DD-RSH-CAM with spin-orbit coupling gives hexagonal MgZrS2 (P63/mmc) a computed minimum direct energy gap less the fundamental gap with the dielectric-dependent range-separated hybrid DD-RSH-CAM of 0.76 eV.

r2SCAN meta-GGA gives the (211) face of cubic K3NaO (Pm-3m) an electron work function of 2.12 eV.

r2SCAN meta-GGA predicts that a neutral vacancy on the oxygen sublattice (V_O) in monoclinic Sr2CoRuO6 (C2/m) has a change in total cell magnetization due to one vacancy of 0.00 μ_B.

r2SCAN meta-GGA gives triclinic Al6CrV4SiO24 (P1) a volumetric mass density of 3.29 g/cc, an energy relative to competing phases of 28 meV/atom and a cohesive energy of 6.02 eV/atom.

r2SCAN meta-GGA predicts that the (310) surface of Hf2SiN4 (Fd-3m) has a surface energy per unit area of 1.45 J m-2.

learned potential, on a structure that it relaxed and DFT didn't gives the (10-10) surface of Hf8Zr8C12F9 (P-3m1) (slab: large) a CO adsorption energy from a machine learning potential (structure relaxed with that potential, not DFT) of -3.43 eV.

r2SCAN meta-GGA gives trigonal Ta5Mo10ZnGe5C12 (P31m) a formation energy of -0.22 eV/atom.

r²SCAN+rVV10 predicts that cubic Li4TaCu3P4 (P-43m) has a magnetization M of 0.00 Bohr magnetons per atom.

Experimentally, TaSi2 (P6222) has a work function of 4.71 eV (298 K). r2SCAN meta-GGA predicts that the (11-21) surface of C40 TaSi2 (P6422) has an electron work function of 4.40 eV.

r2SCAN meta-GGA gives the (010) surface of YHf2WRe5 (C2221) an electron work function of 3.71 eV.

r²SCAN+rVV10 gives tetragonal Li3Al3Sb2Te2Br2 (P-4m2) a bulk modulus of 32 GPa.

the study of doping limits (r²SCAN+rVV10, against HSE06's band edges) gives tetragonal SnGe9 (I-4m2) a p-type pinning energy relative to the VBM of -1.45 eV and an E_C − E_F at the n-type doping limit of -0.45 eV.

HSE06 hybrid DFT gives monoclinic Ba6Al12O23(O2) (C2) a computed direct band gap of 5.85 eV and a computed band gap with SOC of 5.85 eV.

r2SCAN meta-GGA gives monoclinic Pd5B (P21/c) a V/N of 13.8 Å³/atom.

r²SCAN+U gives Ba7BiCu4Ir4O24 (Pc) a volumetric mass density of 8.02 g/cc, an energy relative to competing phases of 26 meV/atom and a density of states at the Fermi energy of 0.05 per eV per atom.

r2SCAN meta-GGA gives triclinic Sr12BiV7O32 (P1) a shear modulus of 36 GPa and a Young's modulus E of 95 GPa.

r2SCAN meta-GGA gives the (103) face of tetragonal Ir2Ga (P4/mmm) an electron work function of 5.12 eV.

r²SCAN+U+rVV10 predicts that the (001) face of triclinic Ni3Mo4O15 (P-1) has an IE (semilocal DFT) of 8.65 eV and an electron affinity at the semilocal level of 6.10 eV.

r2SCAN meta-GGA predicts that the (10-12) face of hexagonal SrAl3 (P63/mmc) has a surface energy per unit area of 0.79 J m-2.

r2SCAN meta-GGA gives orthorhombic CaCu2Ga5 (Immm) a volumetric mass density of 6.29 g/cc, an energy relative to competing phases of 34 meV/atom, a cohesive energy of 3.29 eV/atom and a density of states at the Fermi energy of 0.26 per eV per atom.

r2SCAN meta-GGA gives cubic Fe3Co8Si5 (Pm-3m) a volumetric mass density of 7.46 g/cc, an energy relative to competing phases of 28 meV/atom, a cohesive energy of 5.09 eV/atom and a density of states at the Fermi energy of 0.14 per eV per atom.

r²SCAN+U gives monoclinic Y11AlW12O48 (Cm) (remark: the magnetic order is undecided) a max. atomic moment of 0.43 μ_B, a saturation magnetization of 0.15 T and an energy by which FM order is favored over the best competing order of 0.0 meV per magnetic atom.

r2SCAN meta-GGA gives the (010) face of triclinic Er6IrI10 (P-1) an adsorption energy of intact H2 (r²SCAN) of -0.14 eV.

HSE06 hybrid DFT predicts that orthorhombic NaRuO3 (Pnma) has a computed band gap of 1.37 eV.

r2SCAN meta-GGA gives the (33-1) surface of CsRb11(OCN)12 (C2) a surface energy per unit area of 0.19 J m-2.

DFT (PBEsol) gives MgAl2Si10O24 (P1) a formation energy of -2.81 eV/atom.

r2SCAN meta-GGA gives tetragonal NaIr5Zn2Al2As (I4/mmm) a magnetization M of 0.00 Bohr magnetons per atom.

r2SCAN meta-GGA predicts that orthorhombic Y2BiO2 (Amm2) has a volumetric mass density of 6.51 g/cc, an energy relative to competing phases of 52 meV/atom, a cohesive energy of 6.13 eV/atom and a density of states at the Fermi energy of 0.13 per eV per atom.

r2SCAN meta-GGA predicts that the (11-20) surface of BiScS3 (R3c) has a surface energy per unit area of 0.61 J m-2.

HSE06 hybrid DFT gives monoclinic HoP5 (P21/m) (remark: 4f levels left out) a computed band gap of 0.67 eV.

HSE06 hybrid DFT gives rhombohedral Sr6CdZr(BO3)6 (R-3) a computed direct band gap of 5.99 eV.

HSE06 hybrid DFT gives trigonal Sr2BiFeSb2O12 (P312) a computed band gap of 2.63 eV.